DFT results

Task: estimate the transition-state theory on RPBE//r2SCAN+rVV10 result for the etch step (*Si)(*SiH)2SiH + HCl(g) → (*Si)(*SiH)2SiCl + H2(g) (HCl replacing H) on (110) surface of silicon with every outermost atom terminated by a single hydrogen atom (1.25 nm² slab model) (remark: r2SCAN+rVV10 missed its lab check on barriers).
Answer: decadic logarithm of the barrier-crossing frequency per vacant site in s⁻¹ from the gas at 1 Torr and 25 °C -22.4, decadic logarithm of the barrier-crossing frequency per vacant site in s⁻¹ from the gas at 1 Torr and 250 °C -11.3 and decadic logarithm of the barrier-crossing frequency per vacant site in s⁻¹ from the gas at 1 Torr and 600 °C -5.2

Task: estimate the transition-state theory on HSE06-D3(BJ)//r2SCAN+rVV10 with a CCSD(T) cluster correction result for the etch step (*O)2SiCl2 + HF(g) → (*O)SiCl2F + *OH (HF breaking the Si-O back bond; once the site has reacted with 1 HCl) on SiO$_{2}$(101) surface in the α-cristobalite phase with a silanol number of 4.9 OH/nm² (single silanols) (1.63 nm² slab model) (remark: r2SCAN+rVV10 missed its lab check on barriers).
Answer: decadic logarithm of the barrier-crossing frequency per vacant site in s⁻¹ from the gas at 1 Torr and 25 °C -18.9, decadic logarithm of the barrier-crossing frequency per vacant site in s⁻¹ from the gas at 1 Torr and 250 °C -9.9, decadic logarithm of the barrier-crossing frequency per vacant site in s⁻¹ from the gas at 1 Torr and 600 °C -5.0, log10 k (k in s⁻¹, reaction from the adsorbed state, 25 °C) -18.3, log10 k (k in s⁻¹, reaction from the adsorbed state, 250 °C) -5.3 and log10 k (k in s⁻¹, reaction from the adsorbed state, 600 °C) 1.6